Within revTPSS, La2FeAlO6 (space group P4/mmm) (at 12 GPa) is found to have a net magnetic moment of 0.22 μB/atom. Within rigid-ion Morse (force field), Ba2SrZr3O9 (space group Pmm2) (remark: doubtful) is found to have a volume of 14.6 Å³/atom. ordered Si0.5Ge0.5 (space group P63mc) (biaxial ε∥ = -1.5%, (11-20) plane) was studied in PET-OMAD-S (machine-learned potential), where its volume equals 20.8 Å³/atom. A 2D slab of MgAl2H8 (under an in-plane biaxial strain of +1%) was studied in LAK, where its ionization energy equals 8.22 eV. CuAu-ordered GaAs0.5Sb0.5 (biaxial ε∥ = +1.2%, (001) plane) was studied in r²SCAN, where its energy relative to the unstrained cell equals 2.364 meV/atom and its mean in-plane stress, positive in tension equals 1.206 GPa. Ga3AlO6 (space group R3) was studied in r²SCAN, where its hole mass (harmonic mean over directions) equals 1.492 m_e, its shear modulus (Hill average) equals 115.7 GPa, its Young's modulus (Hill average) equals 299.0 GPa, its elastic constant C11 equals 432.2 GPa and its elastic constant C12 equals 182.4 GPa. Within GGA-PBE, EuO (space group Fm-3m) (+1% uniaxial strain along [111], other dimensions held) is found to have a mean distance to the nearest neighbour of 2.537 Å, a shortest distance from Eu to its first shell of neighbours of 2.537 Å and a longest distance from Eu to its first shell of neighbours of 2.537 Å. La2FeCoO6 (space group C2/m) was studied in PET-OMat-S (machine-learned potential), where its bulk modulus equals 121 GPa.